polar o-phase (Pca21) Hf0.5Zr0.5O2 (011) film with 8 layers of metal ions and vacuum on both sides, unpassivated surfaces, lateral cell optimized, polar direction c, Hf and Zr ordered in alternate layers, areas and face polarities refer to the film as cut; LDA on r2SCAN+rVV10 geometries (remark: not checked against measurements; the film left that phase as it relaxed, and what it became depends on the search); slab energy in excess of the bulk crystal divided by the total area of both surfaces 1.156 J m-2; ΔE_tot w.r.t. the bulk P21/c phase 381.4 meV per cation; vacuum level step across the film (positive-polarization side minus negative-polarization side) 0.00 eV
adsorbed SiCl3CH3 on Si-terminated TaSi2(10-12); optB88-vdW//rev-vdW-DF2 (remark: the same calculation in rev-vdW-DF2 missed its lab check); adsorbate binding energy (negative = attractive) -0.54 eV; ΔE_form (ref. CH4(g), SiH4(g), HCl(g), H2(g)) -3.00 eV